Simulation summary

With r2SCAN meta-GGA, we obtain for the V_O^0 defect (3-fold site) in LuAP (Imma, No. 74) (40-atom host supercell) a mean radial displacement of the defect's first coordination shell (positive outward) of -0.016 Å and a largest displacement magnitude among host-lattice atoms of 0.056 Å.
With r2SCAN meta-GGA, we obtain for a neutral Te vacancy in Hf3Te (P1) (32-atom cell) a mean radial displacement of the defect's first coordination shell (positive outward) of -0.148 Å and a largest displacement magnitude among host-lattice atoms of 0.565 Å.
Calculations on a neutral Cd vacancy (next to 2 Se and 2 Te) in Mg2Cd2SeTe3 (Pmm2) (32-atom cell) with HSE06 hybrid DFT yield a mean radial displacement of the defect's first coordination shell (positive outward) of -0.338 Å and a largest displacement magnitude among host-lattice atoms of 0.812 Å.
Calculations on the V_U^0 defect in uranium oxytelluride (P4/nmm, No. 129) (24-atom host supercell) with DFT (PBEsol) yield a mean radial displacement of the defect's first coordination shell (positive outward) of 0.221 Å and a largest displacement magnitude among host-lattice atoms of 0.221 Å.
Calculations on a neutral Ti-on-Zr antisite (4-fold site) in Zr2TiN2 (C2/m) (30-atom cell) with r2SCAN meta-GGA yield a mean radial displacement of the defect's first coordination shell (positive outward) of -0.061 Å and a largest displacement magnitude among host-lattice atoms of 0.073 Å.
With r2SCAN meta-GGA, we obtain for the V_Ga^0 defect (site 2 of 2) in Al2Ga3N8Sc3 (Cmm2, No. 35) (32-atom host supercell) a mean radial displacement of the defect's first coordination shell (positive outward) of 0.235 Å and a largest displacement magnitude among host-lattice atoms of 0.238 Å.
With DFT (PBEsol), we obtain for a neutral Co-on-Al antisite (12-fold site) in TiCo2Al5 (I4/mmm) (32-atom cell) a mean radial displacement of the defect's first coordination shell (positive outward) of -0.044 Å and a largest displacement magnitude among host-lattice atoms of 0.063 Å.
Calculations on the V_N^0 defect (next to 2 In, 2 Sc and 2 Y) in In2N4ScY (P2_1/m, No. 11) (32-atom host supercell) with r2SCAN meta-GGA yield a mean radial displacement of the defect's first coordination shell (positive outward) of -0.001 Å and a largest displacement magnitude among host-lattice atoms of 0.232 Å.
With DFT (PBEsol), we obtain for the Cl_Li^0 defect in Cl2Li (P-1, No. 2) (24-atom host supercell) a mean radial displacement of the defect's first coordination shell (positive outward) of 0.165 Å and a largest displacement magnitude among host-lattice atoms of 0.346 Å.
With r2SCAN meta-GGA, we obtain for a neutral Be vacancy in KBe4As3 (P4/mmm) (32-atom cell) a mean radial displacement of the defect's first coordination shell (positive outward) of -0.023 Å and a largest displacement magnitude among host-lattice atoms of 0.104 Å.
With DFT (PBEsol), we obtain for the V_Mn^0 defect in Mn2Pd9Zr (P4/mmm, No. 123) (24-atom host supercell) a mean radial displacement of the defect's first coordination shell (positive outward) of -0.019 Å and a largest displacement magnitude among host-lattice atoms of 0.082 Å.
Calculations on the V_Cd^0 defect (site 5 of 5) in Cd5HgSeTe5 (P3m1, No. 156) (36-atom host supercell) with r2SCAN meta-GGA yield a mean radial displacement of the defect's first coordination shell (positive outward) of -0.207 Å and a largest displacement magnitude among host-lattice atoms of 0.225 Å.
With r2SCAN meta-GGA, we obtain for a neutral Cu-on-Ce antisite in Cu₂CeSi₂ (I4/mmm, #139) (cell size N_atoms = 25) a mean radial displacement of the defect's first coordination shell (positive outward) of -0.015 Å and a largest displacement magnitude among host-lattice atoms of 0.064 Å.
Calculations on the V_In^0 defect in InTi5 (P-62m, No. 189) (36-atom host supercell) with r2SCAN meta-GGA yield a mean radial displacement of the defect's first coordination shell (positive outward) of -0.039 Å and a largest displacement magnitude among host-lattice atoms of 0.058 Å.
With r2SCAN meta-GGA, we obtain for the V_Zr^0 defect (15-fold site) in MgNZr3 (Cmcm, No. 63) (30-atom host supercell) a mean radial displacement of the defect's first coordination shell (positive outward) of 0.090 Å and a largest displacement magnitude among host-lattice atoms of 0.147 Å.
With r2SCAN meta-GGA, we obtain for the Al_Sb^0 defect in Al5AsSb4 (I-4, No. 82) (40-atom host supercell) a mean radial displacement of the defect's first coordination shell (positive outward) of -0.077 Å and a largest displacement magnitude among host-lattice atoms of 0.112 Å.
Calculations on the V_N^0 defect (site 6 of 6) in Al3GaN3P (Cm, No. 8) (32-atom host supercell) with r2SCAN meta-GGA yield a mean radial displacement of the defect's first coordination shell (positive outward) of -0.032 Å and a largest displacement magnitude among host-lattice atoms of 0.283 Å.
Calculations on the V_Mg^0 defect (6-fold site) in CuMg2O6Te (P1, No. 1) (30-atom host supercell) with r2SCAN meta-GGA yield a mean radial displacement of the defect's first coordination shell (positive outward) of 0.145 Å and a largest displacement magnitude among host-lattice atoms of 0.266 Å.
With DFT (PBEsol), we obtain for the V_C^0 defect (3-fold site) in C4CuK3N4 (R3c, No. 161) (48-atom host supercell) a mean radial displacement of the defect's first coordination shell (positive outward) of -0.747 Å and a largest displacement magnitude among host-lattice atoms of 0.757 Å.
Calculations on the V_Hf^0 defect (11-fold site) in As2CuHf6 (P31m, No. 157) (27-atom host supercell) with r2SCAN meta-GGA yield a mean radial displacement of the defect's first coordination shell (positive outward) of -0.038 Å and a largest displacement magnitude among host-lattice atoms of 0.202 Å.
With r2SCAN meta-GGA, we obtain for the Pt_Mg^0 defect in InMgPt2 (I4/mmm, No. 139) (32-atom host supercell) a mean radial displacement of the defect's first coordination shell (positive outward) of -0.003 Å and a largest displacement magnitude among host-lattice atoms of 0.084 Å.
Calculations on a neutral Ag vacancy in AgCuSbS4 (Imma) (28-atom cell) with r2SCAN meta-GGA yield a mean radial displacement of the defect's first coordination shell (positive outward) of -0.083 Å and a largest displacement magnitude among host-lattice atoms of 0.164 Å.
With DFT (PBEsol), we obtain for a neutral Sn-on-Si antisite (site 5 of 5) in SnSi5C2Ge4 (P1) (24-atom cell) (remark: doubtful: the cells may differ in a second way, such as a distortion that only some of them made, so their differences needn't come from the stated change) a mean radial displacement of the defect's first coordination shell (positive outward) of 0.248 Å and a largest displacement magnitude among host-lattice atoms of 0.655 Å.
Calculations on the V_Sr^0 defect in AlSiSrZn2 (I4mm, No. 107) (25-atom host supercell) with r2SCAN meta-GGA yield a mean radial displacement of the defect's first coordination shell (positive outward) of -0.032 Å and a largest displacement magnitude among host-lattice atoms of 0.145 Å.